Computed values

- monoclinic HfO₂, V(O)–Ti(Hf), charge +1, spin 1/2, on the O site with 3 Hf at a mean 2.08 Å, about C1 symmetry, nucleus: Hf with 7 O at 2.06 to 2.27 Å, 3.32 Å from the atom with the most spin: DD-PBE0 on HSE06 geometries (remark: hardly checked against measurements for such a metal; the isotropic part lacks core polarization) ¹⁷⁷Hf isotropic hyperfine parameter a_iso 11.3 MHz, axial part (A∥ − A_iso)/2 of the ¹⁷⁷Hf hyperfine tensor 0.41 MHz
- HfZrO₄ (space group Pc), V(O)–V(Hf), polar orthorhombic phase, Hf and Zr in alternate (001) planes, charge -1, spin 1/2, on the O site with 2 Hf and 1 Zr at a mean 2.11 Å, about C1 symmetry, nucleus: Hf with 7 O at 2.06 to 2.25 Å, 3.82 Å from the atom with the most spin: DD-PBE0 on HSE06 geometries (remark: this charge is never the stable one; the isotropic part lacks core polarization) ¹⁷⁷Hf isotropic hyperfine parameter a_iso -5.52 MHz, axial part (A∥ − A_iso)/2 of the ¹⁷⁷Hf hyperfine tensor 1.29 MHz